{"compound": "Sc3As2S", "system": "(010)-oriented film, approx. thickness 8 Å, La instead of the outermost Sc", "method": "BEEF-vdW", "density of states within about 0.2 eV of the Fermi level [states/eV per atom]": 0.474}
{"compound": "tetragonal NiFeHfSi2", "space_group": "I-4m2", "method": "DFT (PBEsol)", "density of states within about 0.2 eV of the Fermi level [states/eV per atom]": 0.576, "shear modulus (Hill average) [GPa]": 105.3, "Young's modulus (Hill average) [GPa]": 268.6, "elastic constant C11 [GPa]": 304.4, "elastic constant C12 [GPa]": 140.3, "elastic constant C13 [GPa]": 141.2}
{"compound": "tetragonal Ga4Cr2Sc", "space_group": "I4/mmm", "system": "(101) facet, 3.9 Å slab", "method": "DFT (r2SCAN)", "remark": "doubtful: the cell's symmetry or starting geometry may have kept it from a lower structure", "density of states within about 0.2 eV of the Fermi level [states/eV per atom]": 0.451, "spin polarisation near the Fermi level [%]": -4.03, "largest spin moment on one atom [μB]": 0.450}
{"compound": "orthorhombic ScLaC", "space_group": "Pmmn", "system": "(010) facet, 18.3 Å slab", "method": "hybrid DFT (HSE06)", "density of states within about 0.2 eV of the Fermi level [states/eV per atom]": 0.501}
{"compound": "tetragonal Al2ZnW", "space_group": "I-4m2", "system": "(100) facet, 5.5 Å slab", "method": "DFT (r2SCAN)", "density of states within about 0.2 eV of the Fermi level [states/eV per atom]": 0.752}
{"compound": "tetragonal Ag3Zr2", "space_group": "I4/mmm", "system": "(110) facet, 7.1 Å slab", "method": "DFT (PBEsol)", "density of states within about 0.2 eV of the Fermi level [states/eV per atom]": 0.941}
{"compound": "Hf2CuGe", "space_group": "P21/m", "system": "(010) surface, 5.6 Å film", "method": "r2SCAN+D3(BJ)-ATM", "density of states within about 0.2 eV of the Fermi level [states/eV per atom]": 0.800}
{"compound": "hexagonal ZnMg5", "space_group": "P-6m2", "system": "(11-20) facet, 7.8 Å slab", "method": "hybrid DFT (HSE06)", "density of states within about 0.2 eV of the Fermi level [states/eV per atom]": 0.411}
{"compound": "orthorhombic SnSi4C", "space_group": "Imm2", "system": "(100) facet, 7.1 Å slab", "method": "DFT (r2SCAN)", "density of states within about 0.2 eV of the Fermi level [states/eV per atom]": 0.274}
{"compound": "orthorhombic ordered W0.75Mo0.25C", "space_group": "Imm2", "system": "(100) facet, 4.3 Å slab", "method": "hybrid DFT (HSE06)", "density of states within about 0.2 eV of the Fermi level [states/eV per atom]": 0.496}
{"compound": "Mn4GaC2As", "space_group": "P-6m2", "method": "DFT-LDA", "density of states within about 0.2 eV of the Fermi level [states/eV per atom]": 0.643, "spin polarisation near the Fermi level [%]": -19.52, "largest spin moment on one atom [μB]": 1.674}
{"compound": "orthorhombic ordered Sn0.5Ge0.5", "space_group": "Pmma", "system": "(001) facet, H-terminated 18.5 Å slab", "method": "DFT (r2SCAN)", "density of states within about 0.2 eV of the Fermi level [states/eV per atom]": 0.041, "surface energy relative to the bulk and H2 molecules [J/m²]": 0.863}